Simulation summary

harmonic transition-state theory on r²SCAN+rVV10//rev-vdW-DF2 predicts that the reaction WO2Cl2* → WO2Cl* + Cl* on Si-terminated tetragonal WSi2(112) precovered with 12.1 O per nm² (1.24 nm² cell) (remark: the same calculation in rev-vdW-DF2 missed its lab check on clean surfaces' barriers; the saddle has no imaginary mode on a rigid slab; the surface itself rearranges; the layer rearranges into a higher form than its reference, and a lower one may exist; may include a further rebuilding of the surface; may be too fast, as any rise to the separated fragments isn't counted) has a log10 of the reactive sticking probability at 300 °C, assuming no blocking by the layer of -1.9. r²SCAN gives interstitial O near the interface of HfO2/SiO2 on Si(001) (1.6 Å into the amorphous HfO2 from interface 2, the first interface of SiO2 with HfO2, bonded to 4 Hf at charge -2) (remark: one site in one model; shallow levels aren't counted) a thermodynamically stable charge state across the entire band gap of Si of -2 e. r²SCAN+rVV10 gives the reaction N-H* + InCp → N-In* + CpH (first ligand exchange) on (0001) surface of β-Si₃N₄ covered with NH₂ (6.0 nm⁻²) and NH (6.0 nm⁻²) (1.50 nm² supercell) a change in slab dipole per cell along the outward normal from before to after the step, once any volatile product has left of -0.22 e Å. PBEsol on HSE06 geometries gives a chromium-on-boron substitution in c-BN (charge 0, spin 3/2, about C2v symmetry, nucleus: B with 4 N at 1.53 to 1.59 Å, 2.55 Å from the atom with the most spin, mean of 4 alike) a ¹¹B Fermi contact term A_iso of 4.41 MHz, an axial part b of the boron-11 hyperfine tensor (where A∥ = a + 2b) of 1.42 MHz, a ¹¹B quadrupolar coupling constant CQ of 0.32 MHz and a spin density integrated over the atom's Voronoi cell of 0.013 electrons. rev-vdW-DF2 gives SiHI2 adsorbed on Si-terminated NiSi2(111) precovered with 5.2 CH2CHCH2 per nm² (1.15 nm² cell) (remark: the layer rearranges into a higher form than its reference, and a lower one may exist; the layer has a lower arrangement that the search missed; the search may have missed a lower arrangement of the layer) a net Bader charge of the adsorbate of -0.20 e, an adsorbate-induced work function change of 0.44 eV and an ω_max of the adsorbate (harmonic) of 2196 1/cm. rev-vdW-DF2 predicts that CH₂CHCH₂O on Ni(111) (remark: this method missed its lab check) has a formation energy referenced to gas-phase CH₄, H₂O and H₂ of 2.65 eV. ωB97X-D3(BJ) gives the gas-phase ligand exchange VOCl3 + Al(N(CH3)2)3 → VO(N(CH3)2)Cl2 + Al(N(CH3)2)2Cl a ΔS of reaction at 1 bar and 298 K of 22.2 J/(mol K) and a reaction zero-point energy change ΔE_ZPE of 1.8 kJ/mol. r²SCAN gives the complex formed by a gallium-on-titanium substitution and a hydrogen interstitial in rutile TiO₂ (charge 0, C1 symmetry, local vibrational mode: the 2nd highest of 2, a bend or wag of H across its bond to O) (remark: the perfect host has unstable modes in r2SCAN) a fractional contribution of the defect's hydrogen atom to the kinetic energy of the mode of 0.94, a mode kinetic energy fraction on O at 0.98 Å from the defect's H of 0.03 and a tilt of the defect H atom's oscillation direction away from the c-axis of 84 degrees. RPBE predicts that a 3-atom Re cluster on bare TiC(100) (lowest form found, unreacted with the surface) (remark: the same calculation in r2SCAN+rVV10 missed its lab check) has an energy gain per atom on clustering of isolated adatoms (positive if clustering is favorable) of 0.73 eV, a binding energy of one atom to the rest of the adsorbed cluster, relative to an isolated adatom (positive if bound) of 1.41 eV, a per-atom energy with the bulk metal as zero of 2.33 eV and a cluster binding energy per atom with respect to atoms in vacuum (> 0 if bound) of 4.71 eV. rev-vdW-DF2//r²SCAN+rVV10 predicts that the reaction OH(surface) + 1/2 Br2(g) → Br(surface) + 1/2 O2(g) + 1/2 H2(g) on hydroxylated MgO(111) with 3.3 of its 13.1 bridging OH groups per nm² replaced by Br (0.92 nm² surface cell) (remark: not checked against measurements) has an integral reaction energy at this coverage, averaged from zero coverage of 1.92 eV. rev-vdW-DF2//r²SCAN+rVV10 predicts that the etch step *Al + *NH2 + HBr(g) → *Al-Br + NH3(g) (HBr turning NH2 into NH3; once the site has reacted with 1 HBr) on AlN(10-10), with one F on each top Al and one H on each top N (0.93 nm² cell) (remark: not checked against measurements; a higher saddle may lie on the way; a lower path may exist; includes the relief of any strain from the step before; the reference surface relaxed to a lower form; the saddle covers only a later part of the step; the saddle covers only part of the step) has a backward barrier from the surface-bound products of 0.08 eV. r²SCAN+rVV10 predicts that the band of the O-H stretch of OH bonded to Si (one mode per cell) at the reacting site before the step Hf-O-H* + TiCl4 → Hf-O-TiCl3* + HCl (earlier: HfCl4 binds at O-H and loses Cl as HCl, then H2O replaces the grafted group's Cl with OH, releasing HCl (three times)) on Q³ α-cristobalite SiO₂(101) surface (4.9 SiOH nm⁻²) (cell area 1.6 nm²) (remark: such values missed their lab check in r2SCAN+rVV10) has a vibrational frequency in the harmonic approximation of 3795 1/cm, a 0→1 transition wavenumber (Morse oscillator estimate) of 3608 1/cm and a harmonic wavenumber ν̃ of the deuterated analogue (D instead of H) of 2763 1/cm. PBE0-D3(BJ)//ωB97X-D3(BJ) gives gaseous PtCl2(tmeda) (name: dichloro(tetramethylethylenediamine)platinum) (remark: not checked against measurements) a vertical IP of 7.53 eV, an adiabatic ionisation energy of 7.44 eV, an AEA to a weakly bound anionic complex of fragments of 0.59 eV and a vertical photodetachment energy of the anion (loosely associated fragments) of 3.73 eV. optB88-vdW//rev-vdW-DF2 predicts that the reaction HfCpNCl2* → HfCpNCl* + Cl* on Hf/N-terminated HfN(100) (remark: the same calculation in rev-vdW-DF2 missed its lab check) has an activation energy from the adsorbed reactant of 0.08 eV. GGA-PBEsol gives Cu randomly substituted for Ru in Ru (P6₃/mmc, No. 194) (concentration of 6.2 per 100 host sites) an atomic RMSD from ideal lattice sites of 0.02 Å and a max. principal strain vs. ideal crystal of equal volume, any cell, ±2 % points of 0.3 %. rev-vdW-DF2 on r²SCAN+rVV10 geometries gives the reaction Sn-O + CH3OH → Sn-OCH3 + H-O of one molecule with one Sn-O bond in amorphous SnO2 (mean over 3 typical bonds) (remark: the same calculation in r2SCAN+rVV10 missed its lab check on reaction energies; a learned potential made the glass; the search is unsure in glasses with a metal; many such bonds gave no path; at some sites the attacked bond doesn't fully break; at some sites it includes a lasting rearrangement of the glass) a ΔE_rxn (vs. free molecule + empty glass, negative = favourable) of 3.33 eV. LDA predicts that a heterobilayer of antiparallel GaSe-type AlSe stacked on ZrS₂ in the AbC AccA configuration (site letters run upward, cations lowercase and anions uppercase, layers constrained to equal in-plane lattice constants) (remark: not checked against measurements) has an absolute VBM position (referenced to the vacuum above) of -6.014 eV and an E_CBM − E_vac (top side) of -5.388 eV. rev-vdW-DF2 predicts that the surface reaction H₂O_ads → OH_ads + H_ads on Mo(321) with 3.0 × 10¹⁴ cm⁻² of preadsorbed (CH₃)₃CN (surface cell area 1.67 nm²) (remark: this method missed its lab check on clean surfaces' barriers; the layer has a lower arrangement that the search missed; counts from the reactant's rearranged layer; the top may be too high, as its layer is in a higher form than the reactant's; the search may have missed a lower arrangement of the layer) has a reverse barrier referenced to the products adsorbed separately of 2.11 eV. HSE predicts that In on Hf's site next to interstitial H in monoclinic HfO2 (P21/c) (net spin 0 μB at charge 0 and 1 μB at charge -1) (remark: one charge is never the lowest (negative U); from an extrapolated curve; such barriers missed their lab check, and real ones can be far lower) has a classical electron capture barrier at charge 0 from the configuration coordinate diagram of 0.18 eV and an electron capture barrier from Marcus theory (initial charge state 0) of 0.19 eV. HSE06 on r²SCAN geometries predicts that a Ga atom (bonded to 4 O; to 5 O without the defect; 2.36 Å from the defect) at an O vacancy (charge 0; the missing O was bonded to 2 In and 2 Ga; nearest metals In at 2.0 Å, Ga at 2.0 Å, Ga at 2.4 Å, In at 2.9 Å and In at 3.4 Å) in amorphous In-Ga oxide (In:Ga = 1:1) (remark: such values missed their lab check; a learned potential made the glass; the sign means little, as η is near 1) has a C_Q(⁷¹Ga) of 13.3 MHz. r²SCAN predicts that the (1 0 0) surface plane of BaF₂ (Fm-3m, No. 225) (fluorite-type structure, 15.5 Å slab, relaxed in the 1×1 cell, a cut that shares one atomic plane's atoms between the two sides, with F outermost on both sides, for the outermost F atom) has a vertical shift from the bulk lattice site (positive towards the vacuum) of -0.55 Å, a magnitude of the lateral shift from the unrelaxed bulk position of 0.96 Å, a q_Bader of -0.86 e and a minimum F-Ba distance of 2.551 Å. B3LYP-D4/C-PCM predicts that the intermediate in the aqueous cleavage of the Ge-Si bond of GeH2F-SiH3 (a cluster model of SiGe) by F⁻ (3 further explicit waters, etchant at 1 mol/L, direct path with no adduct; at this point: with the bond broken and a new group on the center) has a Ge–Si(leaving group) distance of 4.594 Å, a germanium–oxygen distance in the new bond of 2.119 Å and an angle of the new bond relative to the bond to the leaving group of 40 degrees. r²SCAN predicts that vacancy-mediated zinc diffusion in VN (P-6m2, No. 187) (occupying the V lattice site, associated with a missing V atom) (remark: a structure wasn't relaxed in its final electronic state) has a Q_Bader(Zn), lowest-energy state of 1.09 e, a μ(Zn) in the lowest-energy state of 0.05 μB, a relaxation volume Ω_rel of the lowest-energy state of 0.6 Å3, a shortest Zn–N interatomic distance in the most stable configuration of 2.08 Å and a shortest Zn–V interatomic distance in the most stable configuration of 2.61 Å. r²SCAN gives the complex formed by a tin-on-indium substitution and an oxygen vacancy in bixbyite In₂O₃ (at the In site with 6 O neighbors (average distance 2.19 Å), spin moment 0 μB in the +3 charge state and 1 μB in the +2 charge state) (remark: one charge is never the lowest (negative U); the pair isn't bound at some charges; from an extrapolated curve; such values missed their lab check) a ΔE_rel at q = +2, initial geometry q = +3 of 0.35 eV and a mean number of phonons emitted (Huang–Rhys factor) on relaxing in charge state +2 from the charge +3 geometry of 11. harmonic transition-state theory on RPBE//rev-vdW-DF2 predicts that the reaction CH3NH* → CH3* + NH* on Al/Cu-terminated θ-CuAl2(101) has a decadic logarithm of the forward rate coefficient in s⁻¹ at 200 °C of -7.1, a decadic logarithm of the forward rate coefficient in s⁻¹ at 300 °C of -3.4, a decadic logarithm of the forward rate coefficient in s⁻¹ at 400 °C of -0.8 and a log10 of the reverse rate coefficient in s⁻¹ per surface site at 300 °C, for unit coverages of the reacting species of -7.8. r²SCAN+rVV10 + transition-state theory with a kT/h prefactor predicts that a Si dangling bond (backed by three Si, a centre of the Pb family) near the interface of SiO₂ on (001) silicon (0.9 Å into the Si from interface 1, total charge 0, reaction: Si• + H2 → Si-H + H) (remark: one path at one site in one model; the released atom ends up bonded, not free; the same calculation in HSE06 missed its lab check) has a log10 kf (kf in s⁻¹, ZPE-corrected) at 125 °C of 8.1 and a log10 kf (kf in s⁻¹, ZPE-corrected) at 400 °C of 10.3. GGA-PBEsol gives h-BN-like bulk Al₀.₇₅Sc₀.₂₅N (layers kept flat) with 8.33% cation-site Si and 8.33% anion-site C substitution (unstressed, disorder represented by a single Al₃₂Sc₁₂Si₄C₄N₄₄ quasirandom cell) (remark: not checked against measurements) an a-axis lattice constant of 3.388 Å and a cell length c of 4.284 Å. r²SCAN+rVV10//rev-vdW-DF2 predicts that H2O2 adsorbed on Rh(111) precovered with 1.3 hfac per nm² (1.57 nm² cell, hfac: hexafluoroacetylacetonate) (remark: the same calculation in rev-vdW-DF2 missed its lab check on clean surfaces; an adsorbed state may be short-lived; the slab's lower magnetic state isn't used) has an adsorbate binding energy (negative = attractive) of -1.20 eV. r²SCAN-D4//ωB97X-D3(BJ) predicts that the gas-phase dissociation BMe2(dmp) → BMe(dmp) + CH3 (dmp: 3-dimethylaminopropyl) (remark: not checked against measurements) has a BDE(0 K) of 3.65 eV. DD-RSH-CAM gives interstitial As in MgZn7Se8 (F-43m) (an ordered alloy) (remark: a lower state may be missing; a charge may not be stable; this method missed its lab check on levels) a zero-phonon line for hole capture in charge state 0 of 1.89 eV, a relaxation energy for hole capture in charge state 0 of 1.07 eV, an emission peak energy for radiative hole capture in charge state 0 of 0.82 eV and a full width at half maximum of the emission band at room temperature for hole capture at charge 0 of 0.56 eV. HSE06-D3//r²SCAN+rVV10 predicts that CF₂ at the mono-H-terminated Ge(111) surface, one H per topmost Ge (coverage 0.80 per nm², reacted: CHF2 (with H from the surface, on Ge)) (remark: not checked against measurements; other products may be lower) has a reactive chemisorption energy, gas-phase reference (negative = exothermic) of -2.71 eV. r²SCAN+rVV10 gives parallel AbC AbC-stacked bilayer ZnBr₂ (CdI₂-type) (atomic planes listed from the bottom, A/B/C for anions and a/b/c for cations) (remark: not checked against measurements) a calculated band gap of 3.98 eV.